Computed values

crystal & symmetry & case & functional & remark & result & observed \\
\hline
manganese distannide & I4/mcm & - & DFT-HSE06 & - & density of states within about 0.4 eV of the Fermi energy 0.438 states/eV per atom; spin polarisation in the vicinity of the Fermi level -17.92 %; max. atomic spin moment m$_s$ 4.251 Bohr magnetons & ordered moment 2.3 μB (tetragonal, for Mn, neutron diffraction) \\
Ru3Zn2Si & P2/m & - & LDA (VWN) & - & density of states within about 0.4 eV of the Fermi energy 0.934 states/eV per atom & - \\
ordered Ta$_5$Mo$_{0.5}$W$_{0.5}$ & C2/m & biaxially strained by +0.75% in the (001) plane & r2SCAN+D3(BJ)-ATM & - & density of states within about 0.4 eV of the Fermi energy 1.098 states/eV per atom & - \\
Y8Si5C & I-4 & +2.4% biaxial strain in the (001) plane, other dimensions held & WC & - & density of states within about 0.4 eV of the Fermi energy 0.432 states/eV per atom & - \\
Pt3Sn2Pb & R32 & - & HSE12 & - & density of states within about 0.4 eV of the Fermi energy 0.309 states/eV per atom & - \\
SnTi$_3$ & Pm$\bar{3}$m & - & DFT-PBEsol & - & density of states within about 0.4 eV of the Fermi energy 1.474 states/eV per atom & - \\
Hg$_3$LiPd$_2$Y$_6$ & I4mm & - & DFT-PBEsol & - & density of states within about 0.4 eV of the Fermi energy 0.772 states/eV per atom; isotropic shear modulus μ (Hill approximation) 29.37 GPa; Young's modulus (Voigt–Reuss–Hill average) 77.69 GPa; C$_{11}$ 120.2 GPa; C$_{12}$ 43.63 GPa; C$_{13}$ 57.83 GPa & - \\
Rh2Cu3 & C2/m & - & DFT (LDA) & - & density of states within about 0.4 eV of the Fermi energy 0.812 states/eV per atom & - \\
Re$_2$Fe$_2$TiSc & Imm2 & - & DFT-PBEsol & - & density of states within about 0.4 eV of the Fermi energy 1.056 states/eV per atom; spin polarisation in the vicinity of the Fermi level -2.32 %; highest Gamma-point phonon wavenumber of the calculated cell 333.3 1/cm; max. atomic spin moment m$_s$ 1.384 Bohr magnetons & - \\
Hg$_3$Sc$_6$CdMg$_2$ & Cmmm & constrained to the Mg$_2$CdSc$_6$Zn$_3$ lattice & DFT-HSE06 & - & density of states within about 0.4 eV of the Fermi energy 0.610 states/eV per atom & - \\
GaIn$_3$As$_2$NSb & Cm & - & DFT-HSE06 & - & density of states within about 0.4 eV of the Fermi energy 0.140 states/eV per atom & - \\
Pb$_2$CuAs$_3$ & Cc & biaxially strained by +3% in the (010) plane & DFT (LDA) & - & density of states within about 0.4 eV of the Fermi energy 0.299 states/eV per atom; average in-plane stress (σ$_{xx}$ + σ$_{yy}$)/2 (tensile > 0) 2.468 GPa & - \\
ScBaAs & P4/nmm & - & DFT-r2SCAN & - & density of states within about 0.4 eV of the Fermi energy 0.892 states/eV per atom & - \\
GaAl$_2$MgBa & F222 & - & optB88-vdW & - & density of states within about 0.4 eV of the Fermi energy 0.382 states/eV per atom & - \\
GaLiSc$_2$ & I4/mmm & - & vdW-DF2 & - & density of states within about 0.4 eV of the Fermi energy 0.877 states/eV per atom & - \\
Pt$_2$RuSc$_3$ & C2/m & - & DFT-PBEsol & doubtful: the cells may differ in a second way, such as a distortion that only some of them made, so their differences needn't come from the stated change & density of states within about 0.4 eV of the Fermi energy 0.531 states/eV per atom & - \\